Calculated properties

## H-passivated Si(110), reaction GeCl2(g) + H* → GeHCl2* (insertion in a surface bond) at a surface Si atom, 1.25 nm² slab cell
transition-state theory on ωB97M-V//r²SCAN+rVV10 results
remark: not checked against measurements
log10 of the number of barrier crossings per second per free site from the gas at 1 Torr, 400 °C: -6.4
log10 of the number of barrier crossings per second per free site from the gas at 1 Torr, 600 °C: -4.6
log10 of the number of barrier crossings per second per free site from the gas at 1 Torr, 800 °C: -3.4
log10 of the number of barrier crossings per second per free site from the gas at 1 Torr, 1000 °C: -2.5
log10 of the rate constant in s⁻¹ from the adsorbed state at 400 °C: 1.7
log10 of the rate constant in s⁻¹ from the adsorbed state at 600 °C: 4.2